DFT results

We ran r²SCAN+rVV10 on the band of the rock of CH3 bonded to Si (mixed with the antisymmetric Si-C stretch of CH3 bonded to Si; the 3rd highest in wavenumber of 3 such; 2 modes per cell) at the reacting site before the step O-SiMe3* + Si2Cl6 → O-Si(SiCl3)Cl2* + SiMe3Cl (earlier: SiMe3(NMe2) binds at O-H and loses NMe2 as HNMe2; SiCl3 = trichlorosilyl) on (101) surface of α-cristobalite SiO₂ with 4.9 Q³ silanols/nm² (1.6 nm² cell) (remark: such values missed their lab check in r2SCAN+rVV10; less sure, as it couples to atoms that were held) and found that its lowest harmonic frequency in the band is 665 1/cm and its ω_harm (highest mode of the band) is 694 1/cm.